Computed values

* CaFe(SO4)2 (C2/m): r2SCAN+U occupation n_3d per Fe atom 6.1, VBM-referenced center of mass of the occupied Fe 3d partial DOS -3.39 eV, occupation n_3p per S atom 1.2, VBM-referenced center of mass of the occupied S 3p partial DOS -7.78 eV, occupation n_2p per O atom 5.0, VBM-referenced center of mass of the occupied O 2p partial DOS -4.55 eV
* MgRhAuZn (Pmmm): r²SCAN occupation n_4d per Rh atom 8.9, band center ε_4d − EF of occupied Rh states -2.10 eV, occupation n_5d per Au atom 9.8, band center ε_5d − EF of occupied Au states -5.35 eV, occupation n_3d per Zn atom 10, band center ε_3d − EF of occupied Zn states -7.44 eV
* Ni2PtGa (P4/mmm): r²SCAN occupation n_4p per Ga atom 2.4, band center ε_4p − EF of occupied Ga states -4.57 eV
* Li4MnSiO6 (C2): r2SCAN+U occupation n_3d per Mn atom 4.8, VBM-referenced center of mass of the occupied Mn 3d partial DOS -3.49 eV, occupation n_3p per Si atom 0.8, VBM-referenced center of mass of the occupied Si 3p partial DOS -4.63 eV, occupation n_2p per O atom 5.2, VBM-referenced center of mass of the occupied O 2p partial DOS -2.48 eV
* MgNi2Ga (P4/mmm): r²SCAN occupation n_3d per Ni atom 9.0, band center ε_3d − EF of occupied Ni states -1.92 eV, occupation n_4s per Ga atom 1.2, band center ε_4s − EF of occupied Ga states -7.51 eV, occupation n_4p per Ga atom 2.7, band center ε_4p − EF of occupied Ga states -4.23 eV
* SrGa4O7 (C2/c): r²SCAN occupation n_4s per Ga atom 0.5, VBM-referenced center of mass of the occupied Ga 4s partial DOS -5.56 eV, occupation n_4p per Ga atom 0.8, VBM-referenced center of mass of the occupied Ga 4p partial DOS -3.17 eV, occupation n_2p per O atom 5.0, VBM-referenced center of mass of the occupied O 2p partial DOS -2.11 eV
* Mg2Au3In (P4/mmm): r²SCAN occupation n_5d per Au atom 9.8, band center ε_5d − EF of occupied Au states -5.04 eV, occupation n_5s per In atom 1.4, band center ε_5s − EF of occupied In states -5.50 eV, occupation n_5p per In atom 2.4, band center ε_5p − EF of occupied In states -4.03 eV
* Ca2Pt2ZnSn3 (Cm): r²SCAN occupation n_5d per Pt atom 9.2, band center ε_5d − EF of occupied Pt states -3.64 eV, occupation n_3d per Zn atom 10, band center ε_3d − EF of occupied Zn states -7.32 eV, occupation n_5s per Sn atom 1.6, band center ε_5s − EF of occupied Sn states -7.72 eV